## amorphous SiO2 with 4.1 OH per nm², reaction O-H* + SiMe2Cl2 → O-SiMe2Cl* + HCl (first ligand exchange), 1.45 nm² cell
transition-state theory on HSE06-D3(BJ)//r2SCAN+rVV10 with a ωB97M-V cluster correction results
remark: r2SCAN+rVV10 missed its lab check on barriers; one patch of a glass that a learned potential made
log10 surface reaction rate constant (s⁻¹, from the adsorbed state, 400 °C): 1.2